Simulation summary

We ran revPBE on a sheet of Se$_4$SnZr (+0.8% biaxial strain in its plane) and found that its DOS near E$_F$ (about ±0.2 eV) is 0.190 states/eV per atom.
When GePdTi in No. 189 (-1.5% biaxial strain in the (0001) plane) is calculated with PBE, the DOS near E$_F$ (about ±0.2 eV) is 0.548 states/eV per atom, the strain energy is 4.414 meV per atom and the average in-plane stress (tensile positive) is -2.869 GPa.
We ran PBEsol on MnTe in No. 194 (+2% biaxial strain in the (0001) plane) and found that its net spin moment is 0.00 μB/atom.
When CHfMoN in No. 156 is calculated with SevenNet-l3i5 (machine-learned potential), the elastic constant C$_{44}$ is 124.2 GPa, the polycrystalline Poisson's ratio ν (Hill average) is 0.343, the v$_L$ (polycrystal) is 6.620 km s⁻¹, the S-wave velocity of the polycrystalline material is 3.240 km s⁻¹ and the θ$_D$^el is 485.8 K.
We ran SCAN on CdO$_2$Zn in No. 156 and found that its calculated band gap E$_g$ is 0.15 eV.
We ran TPSS on CNTi$_2$ in No. 25 (remark: doubtful: it includes the strain energy of another functional's geometry) and found that its formation enthalpy is -1.43 eV/atom.
When O$_7$ScSi$_2$Y in No. 5 is calculated with PBEsol, the effective mass of electrons is 1.88 mₑ.
When Cu in Fm-3m is calculated with GFN1-xTB (tight binding), the v$_L$ (polycrystal) is 3.565 km s⁻¹, the S-wave velocity of the polycrystalline material is 1.539 km s⁻¹ and the θ$_D$^el is 215.0 K. Measurements on it find a longitudinal speed of sound of 4760 m/s (298 K, annealed), a transverse speed of sound of 2.25 km/s (torsion wave in bar) and a Debye temperature of 344 K (calorimetric, limit T to 0 K).
When ilmenite-type ZnSnO3 in R-3 (+1.5% biaxial strain in the (0001) plane, other dimensions held) is calculated with rigid-ion Morse (force field) (remark: without LO-TO splitting), the top zone-centre optical mode is 732 cm-1.
We ran PBEsol on a sheet of MoSe2 (on the lattice of NbSe2) and found that its nearest-neighbor distance averaged over all atoms is 2.549 Å, its height difference Δz between the highest and lowest atoms is 3.226 Å and its average distance from the Mo site to its 6 nearest neighbors is 2.549 Å.
We ran r2SCAN on Ga$_2$InN$_3$ in No. 8 and found that its calculated band gap E$_g$ is 1.12 eV.
When chalcopyrite CuGaTe$_2$ in No. 122 (-0.8% biaxial strain in the (001) plane) is calculated with PET-OMAD-S (machine-learned potential), the mean atomic volume is 26.8 Å³/atom.